Formula; Method; Remark; Reaction energy (each species adsorbed separately) [eV]
CHNH2* dissociation into NH2* and CH* on Cu(111); RPBE//rev-vdW-DF2; not checked against measurements; 0.64